Simulation summary

orthorhombic B$_{5}$N$_{3}$P$_{2}$ (Imm2, #44); DFT-PBEsol; bulk modulus B: 248 GPa
rhombohedral SrSc$_{2}$HfO$_{6}$ (R$\bar{3}$, #148); MACE-MPA-0 (machine-learned potential); bulk modulus B: 91 GPa
CuNb2Sb3 (P-4m2); DFT (LDA); bulk modulus B: 144 GPa
orthorhombic Hf$_{2}$SnGeO$_{8}$ (Cmm2, #35); PET-OMat-S (machine-learned potential); bulk modulus B: 197 GPa
orthorhombic Sr$_{2}$CuGe (Amm2, #38); PET-OMAD-S (machine-learned potential); bulk modulus B: 37 GPa
Hf3AgGa2 (P4/mmm); DFT-PBEsol; bulk modulus B: 124 GPa
tetragonal AgCuZnGeSe$_{4}$ (I$\bar{4}$, #82); PET-OMat-S (machine-learned potential); bulk modulus B: 55 GPa
NbV2 (Fd-3m); DFT-PBEsol; bulk modulus B: 199 GPa
MgZn4Te5 (I-4); MACE-MPA-0 (machine-learned potential); bulk modulus B: 43 GPa
rhombohedral Cd$_{4}$HgTe$_{5}$ (R3m, #160); PET-MAD-S 1.6 (machine-learned potential); bulk modulus B: 37 GPa
tetragonal Ba$_{2}$RuRhPb$_{2}$ (P$\bar{4}$m2, #115); PET-MAD-S 1.6 (machine-learned potential); bulk modulus B: 36 GPa
ReAlSn (I4mm); DFT-PBEsol; bulk modulus B: 178 GPa
tetragonal Sr$_{2}$Cd$_{2}$SiGe (P4mm, #99); DFT-PBEsol; bulk modulus B: 48 GPa
Cd2Hg2Se3Te (R3m); PET-OMAD-S (machine-learned potential); bulk modulus B: 47 GPa
monoclinic Sr$_{4}$As$_{2}$ClBr (P2/m, #10); PET-MAD-S 1.6 (machine-learned potential); bulk modulus B: 30 GPa
rhombohedral SrSbH (R3m, #160); PBEsol+D3; bulk modulus B: 33 GPa